Computed values

When thermally activated (plasma-free) ALD of Ni2Al3 on Ni2Al3(10-11) with Al termination, half-cycles in the order Ni(CO)4, Al(C2H5)3 (doses: 10 Pa for 2 s then 100 Pa for 10 s, with 5 s purges) is calculated with a mean-field microkinetic model on rev-vdW-DF2 (worse than guessing on published processes) (remark: this model missed its lab check; growth from the precursor alone may be false; the model has no sink for the precursor's carbon, so any that stays limits growth; unlimited, CVD-like growth from an endless supply of gas, off the film's composition, with solid C favoured), the net growth per cycle of aluminum at a deposition temperature of 100 °C is 0.37 atoms/nm², the net growth per cycle of nickel at a deposition temperature of 100 °C is 1.6 atoms/nm², the net growth per cycle of aluminum at a deposition temperature of 200 °C is 89 atoms/nm² and the net growth per cycle of nickel at a deposition temperature of 200 °C is 350 atoms/nm².
We ran a mean-field microkinetic model on RPBE//rev-vdW-DF2 (worse than guessing on published processes) on thermal ALD of RuAl on Al/Ru-terminated RuAl(110) from Ru(acac)2(CO)2, then Al(CH3)3 (doses: 10 Pa for 2 s then 100 Pa for 10 s, with 5 s purges, acac: acetylacetonate) (remark: this model missed its lab check; the model has no sink for the precursor's carbon, so any that stays limits growth; no growth of RuAl, with solid C favoured; that may be false, as this functional puts deposition too far uphill) and found that its net growth per cycle of aluminum at a deposition temperature of 100 °C is 0.00 atoms/nm², its net growth per cycle of ruthenium at a deposition temperature of 100 °C is 0.00 atoms/nm², its net growth per cycle of aluminum at a deposition temperature of 200 °C is 0.00 atoms/nm², its net growth per cycle of ruthenium at a deposition temperature of 200 °C is 0.00 atoms/nm², its net growth per cycle of aluminum at a deposition temperature of 400 °C is 0.011 atoms/nm² and its net growth per cycle of ruthenium at a deposition temperature of 400 °C is 0.00 atoms/nm².
When thermal ALD of CuAl2 on Al/Cu-terminated θ-CuAl2(101) from Cu(acac)2, then Al(CH3)3 (doses: 10 Pa for 2 s then 100 Pa for 10 s, with 5 s purges, acac: acetylacetonate) is calculated with a mean-field microkinetic model on rev-vdW-DF2 (worse than guessing on published processes) (remark: this model missed its lab check; growth from the precursor alone may be false; the precursor already loosens a ligand as it lands; the model has no sink for the precursor's carbon, so any that stays limits growth; saturation is unsure, as dense layers rebuild the surface; growth, off the film's composition, with solid C favoured; the amount may depend on the film's assumed reach; the co-reactant alone keeps depositing its own metal; the cycles swing, perhaps falsely, and their mean is taken), the net growth per cycle of aluminum at a deposition temperature of 400 °C is 3.4 atoms/nm² and the net growth per cycle of copper at a deposition temperature of 400 °C is 0.42 atoms/nm².
When thermal ALD of Al3Sc on Al/Sc-terminated Al3Sc(111) from Sc(Me-amd)3, then Al(CH3CH(CH2)CH3)3 (doses: 10 Pa for 2 s then 100 Pa for 10 s, with 5 s purges, Me-amd: N,N'-dimethylacetamidinate) is calculated with a mean-field microkinetic model on optB88-vdW//rev-vdW-DF2 (worse than guessing on published processes) (remark: this model missed its lab check; the precursor already loosens a ligand as it lands; the model has no sink for the precursor's carbon, so any that stays limits growth; saturation is unsure, as dense layers rebuild the surface; the cycles deposit an excess of the co-reactant's metal, with solid AlN favoured; the co-reactant alone keeps depositing its own metal; not yet steady), the net growth per cycle of aluminum at a deposition temperature of 300 °C is 7000 atoms/nm², the net growth per cycle of scandium at a deposition temperature of 300 °C is 0.00 atoms/nm², the net growth per cycle of aluminum at a deposition temperature of 400 °C is 78000 atoms/nm² and the net growth per cycle of scandium at a deposition temperature of 400 °C is 0.00 atoms/nm².
We ran a mean-field microkinetic model on RPBE//rev-vdW-DF2 (worse than guessing on published processes) on thermal ALD of CuAl on Al/Cu-terminated η2-CuAl(001) (axes b < c < a) from [CuI]3, then Al(C2H5)3 (doses: 10 Pa for 2 s then 100 Pa for 10 s, with 5 s purges) (remark: this model missed its lab check; growth may be false or begin too cold, as the functionals may put it too far downhill; growth from the precursor alone may be false; self-limited growth; the amount may depend on the film's assumed reach) and found that its net growth per cycle of aluminum at a deposition temperature of 300 °C is 18 atoms/nm² and its net growth per cycle of copper at a deposition temperature of 300 °C is 25 atoms/nm².
When thermal ALD of NiAl on Al-terminated NiAl(100) from NiCp(NO), then AlH3(N(CH3)3) (doses: 10 Pa for 2 s then 100 Pa for 10 s, with 5 s purges) is calculated with a mean-field microkinetic model on rev-vdW-DF2 (worse than guessing on published processes) (remark: this model missed its lab check; growth from the precursor alone may be false; the precursor already loosens a ligand as it lands; the model has no sink for the precursor's carbon, so any that stays limits growth; saturation is unsure, as dense layers rebuild the surface; no growth of NiAl, with solid AlN favoured; that may be false, as this functional puts deposition too far uphill; the co-reactant alone keeps depositing its own metal), the net growth per cycle of aluminum at a deposition temperature of 100 °C is 0.00 atoms/nm², the net growth per cycle of nickel at a deposition temperature of 100 °C is 0.00 atoms/nm², the net growth per cycle of aluminum at a deposition temperature of 200 °C is 0.00 atoms/nm² and the net growth per cycle of nickel at a deposition temperature of 200 °C is 0.00 atoms/nm².
When thermal ALD of RhAl on Al/Rh-terminated RhAl(110) from Rh(Me-amd)(CO)2, then AlCl3, then H2 (doses: 10 Pa for 2 s then 100 Pa for 10 s then 100 Pa for 10 s, with 5 s purges, Me-amd: N,N'-dimethylacetamidinate) is calculated with a mean-field microkinetic model on optB88-vdW//rev-vdW-DF2 (worse than guessing on published processes) (remark: this model missed its lab check; growth from the precursor alone may be false; the precursor already loosens a ligand as it lands; the model has no sink for the precursor's carbon, so any that stays limits growth; unlimited, CVD-like growth from an endless supply of gas, off the film's composition, with solid Al2O3 favoured), the net growth per cycle of aluminum at a deposition temperature of 100 °C is 0.00 atoms/nm² and the net growth per cycle of rhodium at a deposition temperature of 100 °C is 4.5 atoms/nm².
We ran a mean-field microkinetic model on optB88-vdW//rev-vdW-DF2 (worse than guessing on published processes) on CoAl growth by thermal ALD on mixed Al/Co-terminated CoAl(110) with the pulse sequence Co(C5H5)(CO)2–Al(CH3)2Cl–H2 (doses: 10 Pa for 2 s then 100 Pa for 10 s then 100 Pa for 10 s, with 5 s purges) (remark: this model missed its lab check; the model has no sink for the precursor's carbon, so any that stays limits growth; no growth of CoAl; that may be false, as this functional puts deposition too far uphill; not yet steady) and found that its net growth per cycle of aluminum at a deposition temperature of 200 °C is 0.00 atoms/nm² and its net growth per cycle of cobalt at a deposition temperature of 200 °C is 0.00 atoms/nm².